Simulation summary

## an isolated pair of neutral Mg and Ta atoms, lowest electronic state found, head-on collision, by centre-of-mass energy
scalar-relativistic MP2 results
remark: not checked against measurements
distance of closest approach r$_0$ at E = 300 eV: 0.757 Å
distance of closest approach r$_0$ at E = 1000 eV: 0.537 Å
distance of closest approach r$_0$ at E = 3000 eV: 0.3709 Å

## otherwise clean Si(001)-2×1 with one P atom occupying the closest equivalent top site that is not bonded to the site, reaction SiH2* → SiH* + H* (decomposition of an adsorbed fragment; the group's H moves to a surface Si atom that is bonded to its site) bridging neighbouring atoms of two dimers in one row (Si and Si), 2.36 nm² slab cell
rev-vdW-DF2//r2SCAN+rVV10 results
remark: not checked against measurements
ΔE$_{rxn}$, product at the best site found: -0.51 eV

## reaction Ru(chd)(CO)* → Ru(CO)* + chd* on Ru(10-11), chd: 1,3-cyclohexadiene
rev-vdW-DF2 results
remark: this method puts whole depositions too far uphill
Δ$_r$E for separately adsorbed species: 0.04 eV

## Ir(111) surface reaction between an adsorbed hfac ligand and CH$_3$OH* that produces H(hfac)* and CH$_3$O*, Hhfac: hexafluoroacetylacetone (enol), hfac: hexafluoroacetylacetonate
harmonic transition-state theory on rev-vdW-DF2 results
remark: this method missed its lab check on barriers; a lower minimum lies just before the saddle
log₁₀(k$_1$/s⁻¹), forward step, per site with θ = 1 for each adsorbed reactant, T = 200 °C: 11.0
log₁₀(k$_1$/s⁻¹), forward step, per site with θ = 1 for each adsorbed reactant, T = 300 °C: 11.3
log₁₀(k$_1$/s⁻¹), forward step, per site with θ = 1 for each adsorbed reactant, T = 400 °C: 11.5

## antipolar o-HfO$_2$ (100) film (Pbca, freestanding, 6 cation layers thick), hkl in the 10.0 × 5.2 × 5.0 Å cell setting, 2 H$_2$O/26 Å² adsorbed on each face
LDA on r2SCAN+rVV10 geometries results
remark: not checked against measurements
E − E$_{ref}$ (ref.: bulk monoclinic P21/c with isolated H$_2$O at 0 K): -94.5 meV per cation
parent-crystal ΔE vs. bulk monoclinic (P21/c): 28.9 meV per cation

## Ga-site Sn with added H close to the a-Al$_2$O$_3$/a-InGa$_3$Zn$_2$O$_8$ interface, 0.7 Å into the a-InGa$_3$Zn$_2$O$_8$ from interface 1
r²SCAN results
remark: one site in one model; an unsure charge correction; not checked against measurements
defect passivation energy, H$_2$ molecule reference, mid-gap Fermi level of amorphous InGa$_3$Zn$_2$O$_8$ (negative = energy released): -1.46 eV

## 3C-carborundum, boron incorporated on the carbon sublattice, 3C polytype, charge 0, spin 1/2, about C1 symmetry, nucleus: Si with 3 C at 1.89 to 1.90 Å and 1 B at 1.92 Å, 1.92 Å from the atom with the most spin
PBEsol on HSE06 geometries results
remark: the isotropic part lacks core polarization
isotropic part of the ²⁹Si hyperfine tensor: 13.4 MHz
b(²⁹Si) (A∥ = a + 2b): 0.10 MHz

## cadmium(II) telluride (space group F-43m, no. 216)
RPBE results
unit-cell parameter a: 6.717 Å
lab value: a = 6.477 Å (sphalerite, 298 K)

## TiSi2 (space group Fddd), Ru migration by the interstitial mechanism, axes a < b < c
RPBE on r2SCAN geometries results
remark: not checked against measurements
activation energy for migration in the [110] direction: 0.41 eV
migration barrier in all three dimensions: 0.48 eV
solution energy at the highest saddle point, relative to bulk Ru: 2.64 eV

## gallium monoarsenide (space group F-43m, no. 216), Zn interstitial at the Ga-core 90° Shockley partial dislocation, Burgers vector 1/6⟨112⟩, line along ⟨110⟩, glide plane (111), core structure: glide set, with the double-period reconstruction, one defect per 16.0 Å of line
HSE06 on r2SCAN geometries results
remark: not checked against measurements; includes the potential of a charged line, which depends on the cell
charge transition level ε(+2/0) at the dislocation core, relative to the bulk VBM: 0.82 eV

## rocksalt magnesium monoxide, nitrogen incorporated on the oxygen sublattice complexed with fluorine incorporated on the oxygen sublattice, ground-state configuration in each charge state
DD-r2SCAN results
remark: not checked against measurements
relaxation volume of the defect with charge 0: 5.1 Å³
minimum dE_f/dε over defect orientations for biaxial tensile strain in the (001) plane, charge state 0: -84 meV/%
(dE_f/dε_∥)_max over orientations, (001) biaxial strain, tension positive, q = 0: -75 meV/%
minimum ∂E$_{form}$/∂ε over orientations, uniaxial tension along [110] with lateral relaxation, charge state 0: -39 meV/%
maximum ∂E$_{form}$/∂ε over orientations, uniaxial tension along [110] with lateral relaxation, charge state 0: -34 meV/%

## atomic Cu adsorbed on Al-terminated θ-CuAl2(001) precovered with 10.9 Al per nm², 1.46 nm² cell
rev-vdW-DF2 results
minimum adsorbate–surface Cu–Al distance: 2.48 Å

## amorphous Ga2O3, Ga atom (neighbours O at 1.84, 1.85, 1.86 and 1.88 Å; nearest metal Ga at 3.10 Å; 4.0 Å from the defect) at an O vacancy (charge +1; the missing O was bonded to 3 Ga; nearest metals Ga at 1.7 Å, Ga at 1.9 Å, Ga at 2.0 Å, Ga at 3.1 Å and Ga at 3.4 Å)
r²SCAN results
remark: a learned potential made the glass; this form is never the stable one in HSE06
s-orbital spin population in the atom's PAW sphere: 0.006 electrons
p-electron spin moment of the atom within its PAW sphere: 0.005 electrons
d-orbital spin population in the atom's PAW sphere: 0.000 electrons

## reaction of TiCl$_4$ with CH$_3$OH to form Ti(CH$_3$O)Cl$_3$ and HCl in the gas phase
CCSD(T)//ωB97X-D3(BJ) results
remark: the same calculation in ωB97M-V missed its lab check on transition metals' reaction enthalpies
heat of reaction ΔH at 298 K: -20.0 kJ/mol

## aqueous conversion of [Ge(HO2)2(OH)4]²⁻ (octahedral, singlet, ligand bound by 2 O, protonated at O ×2) to [GeO(HO2)2(OH)2]²⁻ (trigonal bipyramidal, singlet, ligand bound by 2 O, protonated at O ×2), balanced by liquid water; ligand, in any protonation state: peroxide
r2SCAN-D4/SMD//B3LYP-D4 with no outer waters results
remark: not checked against measurements
Gibbs energy change under standard-state conditions at 25 °C: 25.5 kJ/mol

## interstitial H near the interface of amorphous HfO2 on amorphous In3GaZn2O8, 3.0 Å into the amorphous In3GaZn2O8 from interface 1, bonded to 1 O at charge +1, bonded to 1 Hf + 1 Zn at charge -1, Fermi level at the VBM of amorphous In3GaZn2O8, against H2 molecules
HSE06 results
remark: one site in one model; not checked against measurements
formation energy of the +1 charge state: -2.94 eV
formation energy of the 0 charge state: 2.39 eV